{"formula": "Si(111):H with one H on every top-layer Si atom, after uptake of 3.5 HCl per nm²", "case": "lateral cell area of 1.15 nm²", "xc": "r²SCAN+rVV10", "remark": "a rebuilt layer, which a real surface needn't reach; from a provisional projection", "mean ICOHP of the intact back bonds to Si before the modification (surface Si bonded to 1 H of the added atoms) [eV]": -5.54, "mean ICOHP of the intact back bonds to Si after the modification (surface Si bonded to 1 H of the added atoms) [eV]": -5.60}
{"formula": "a rearranged form of amorphous SiO2 with free OH, after adsorbing 0.7 HF per nm²", "case": "1.45 nm² cell", "xc": "r²SCAN+rVV10", "remark": "a rebuilt layer, which a real surface needn't reach; from a provisional projection; one patch of a glass that a learned potential made", "mean ICOHP of the intact back bonds to Si before the modification (surface O bonded to 1 H of the added atoms) [eV]": -8.16, "mean ICOHP of the intact back bonds to Si after the modification (surface O bonded to 1 H of the added atoms) [eV]": -8.84}
{"formula": "4H-SiC(0001), with one H on each top Si atom, after adsorbing 4.1 H per nm²", "case": "lateral cell area of 0.98 nm²", "xc": "r²SCAN+rVV10", "remark": "a rebuilt layer, which a real surface needn't reach; from a provisional projection; on the hexagonally stacked one of this polytype's two terraces", "mean ICOHP of the intact back bonds to Si before the modification (lifted surface C bonded to 2 H of the added atoms) [eV]": -7.02, "mean ICOHP of the intact back bonds to Si after the modification (lifted surface C bonded to 2 H of the added atoms) [eV]": -7.20}
{"formula": "(10-10) face of beta-Si3N4, initially pristine, after chlorine adsorption to a coverage of 9.1 atoms per nm²", "case": "lateral cell area of 1.32 nm²", "xc": "r²SCAN+rVV10", "remark": "a rebuilt layer, which a real surface needn't reach; from a provisional projection", "mean ICOHP of the intact back bonds to Si before the modification (surface N bonded to 1 Cl of the added atoms) [eV]": -10.63, "mean ICOHP of the intact back bonds to Si after the modification (surface N bonded to 1 Cl of the added atoms) [eV]": -8.22}